DFT results

| crystal | symmetry | system | method | net magnetization [μB/atom] |
|---|---|---|---|---|
| Mg2FeO4 | Cmmm | spins parallel | DFT (r2SCAN) | 0.3 |